## In1 N6 Sc2 Y3 (P3̄m1), neutral Sc_Y (site 1 of 2), periodic cell with 36 atoms
DFT (r2SCAN) results
mean outward shift of the defect site's first shell of neighbours: -0.073 Å
largest shift of a host atom: 0.083 Å